ZrSnSi2O8 [Immm] by r²SCAN+rVV10 (remark: doubtful: it includes the strain energy of another functional's geometry) → excess enthalpy over a mechanical mixture of Cmmm SnSiO4 and Cmmm ZrSiO4 10.68 meV per atom